First-principles data

HfZrSe₃Te in C2/m; HISS; calculated width of the largest electronic gap close to E_F 0.669 eV; calculated HOMO-LUMO energy gap ΔE_HL 0.669 eV
Hf2PtS3Se3, sheet; hybrid DFT (HSE06); calculated width of the largest electronic gap close to E_F 1.713 eV; calculated HOMO-LUMO energy gap ΔE_HL 1.713 eV
RbKPtTe₂ in Imm2, neutral V_Rb center, 40-site supercell; DFT (r2SCAN); calculated width of the largest electronic gap close to E_F 1.069 eV; calculated HOMO-LUMO energy gap ΔE_HL 0.000 eV
MgSc₂MoO₆ in R3; r²SCAN+D3(BJ)-ATM; calculated width of the largest electronic gap close to E_F 2.530 eV; calculated HOMO-LUMO energy gap ΔE_HL 0.221 eV
BaInCrF₆ in P3m1, Zn_In center, substituted fraction x = 1/6; hybrid DFT (HSE06); calculated width of the largest electronic gap close to E_F 2.114 eV; calculated HOMO-LUMO energy gap ΔE_HL 2.114 eV; net μ_spin per cell 19 Bohr magnetons; largest on-site spin moment 2.574 Bohr magnetons
SnSi₁₁ in C222; hybrid DFT (HSE06); calculated width of the largest electronic gap close to E_F 0.992 eV; calculated HOMO-LUMO energy gap ΔE_HL 0.992 eV
ferroelectric orthorhombic zirconia; HSE06@PBE; calculated width of the largest electronic gap close to E_F 5.852 eV; calculated HOMO-LUMO energy gap ΔE_HL 5.852 eV [observed: ZrO2 (phase not stated): band gap = 5.6 eV (nominal reported gap)]
Ag₂ZnGeTe₄ in I-4, Si_Ge center, substituted fraction x = 1/4; B1WC; calculated width of the largest electronic gap close to E_F 0.930 eV; calculated HOMO-LUMO energy gap ΔE_HL 0.930 eV
LiNbO3 in Pm; N12; calculated width of the largest electronic gap close to E_F 1.956 eV; calculated HOMO-LUMO energy gap ΔE_HL 1.956 eV [observed: LiNbO3 (R3c): optical gap = 3.7 eV (single crystal)]
titanium dichloride in Fmm2, Nb_Ti center, substituted fraction x = 1/12; HSE06+D3(BJ); calculated width of the largest electronic gap close to E_F 1.175 eV; calculated HOMO-LUMO energy gap ΔE_HL 0.000 eV
2H-zinc sulfide, Ag_Zn center, substituted fraction x = 1/18; DFT (r2SCAN); calculated width of the largest electronic gap close to E_F 2.495 eV; calculated HOMO-LUMO energy gap ΔE_HL 0.000 eV [observed: undoped ZnS (2H, P63mc): band gap = 3.91 eV (2 K, gap at Gamma)]
InGa6P7 in P1, neutral Ga vacancy (site 2 of 3), 28-atom cell; DD-r²SCANH; calculated width of the largest electronic gap close to E_F 1.411 eV; calculated HOMO-LUMO energy gap ΔE_HL 0.000 eV; largest on-site spin moment 0.241 Bohr magnetons